{"formula": "C on Si's site near the interface of SiO2 on the polar faces of 4H-SiC", "case": "5.2 Å into the amorphous SiO2 from interface 2, the C face, (000-1), of 4H-SiC against SiO2, at a site bonded to 4 O", "xc": "r2SCAN", "remark": "one site in one model; a metastable level in HSE06; not converged with the cell's size; the same calculation in HSE06 missed its lab check", "E_t − E_v (-1/-2), 4H-SiC [eV]": 1.99}